Crystal	Symmetry	System	Method	Density of states within about 0.4 eV of the Fermi level [states/eV per atom]
Ge3 Ni2 Si1 Y4	Cm, #8	-	OFR2	0.633
In2 Mg2 Sr1 Zn2	R-3m, #166	point defect v(Zn)⁰, 49-atom host supercell	hybrid DFT (HSE06)	0.272
PdZrWSe6	-	neutral W-on-Se antisite (site 6 of 6) in a sheet, 27-atom cell	r2SCAN+SOC	0.293
Ni2 Si1	Pmmn, #59	point defect Ni(Si)⁰, 36-atom host supercell	SOGGA11	0.688